According to DFT (PBEsol), orthorhombic Mg1 O3 Sn1 (Cmcm) (remark: without LO-TO splitting) has a top optical phonon of 660 cm⁻¹.
According to DFT (PBEsol), orthorhombic Al2 Cr1 Fe2 Re3 (Fmmm) has a bulk modulus of 274 GPa.
At the rVV10 level, Zr4Ta4Se3S (I4mm) shows a volume of 20.4 Å³ per atom.
At the rVV10 level, monoclinic C1 Hg1 N2 (P2<sub>1</sub>/c) (+2.4% uniaxial strain parallel to [001]) shows an energy relative to the unstrained cell of 0.627 meV/atom and a uniaxial stress, positive in tension of 0.531 GPa.
At the DFT (PBEsol) level, tetragonal Ag2 Ge1 Hg1 Te4 (I-42m) (+1.5% (100) biaxial strain) shows a lowest optical phonon at the zone centre (negative if imaginary) of 24.57 cm⁻¹.
At the DFT (PBEsol) level, tetragonal Au6 Cd1 Pd1 (I4/mmm) (pressurized to 6 GPa) shows a calculated band gap of 0.00 eV.
At the r2SCAN meta-GGA level, Ba4Se3Te (I4/mmm) (+1% uniaxial strain along [110]) shows a mean transverse strain of -0.289 %.
According to PET-MAD-S 1.6 (machine-learned potential), BaCu2SiS3Se (P1) (remark: without LO-TO splitting) has a top optical phonon of 498 cm⁻¹.
At the HISS+SOC level, tetragonal Ag1 Li1 Se4 Si1 Zn1 (I-4) shows a lowest optical phonon at the zone centre (negative if imaginary) of 54.98 cm⁻¹.
According to r²SCAN+D3(BJ), monoclinic Cu2 S3 Te1 V1 (Cm) has a volume of 21.8 Å³ per atom.
According to DFT (PBEsol), orthorhombic Ag1 Ga1 Ti1 (Amm2) has a resistivity at 300 K of 38.9 μΩ cm.
According to DFT (PBEsol), tetragonal Pt1 Se1 (P4<sub>2</sub>/mmc) has a density of states within about 0.2 eV of the Fermi level of 0.175 states/eV per atom, a mean Fermi velocity of 2.158 10⁵ m/s, a shear modulus (Hill average) of 23.07 GPa, a Young's modulus (Hill average) of 65.06 GPa, an elastic constant C11 of 164.1 GPa and an elastic constant C12 of 57.03 GPa.